Within r2SCAN meta-GGA, Ag5Cu (P4/mmm) is found to have a formation energy from the elements of 0.04 eV atom⁻¹.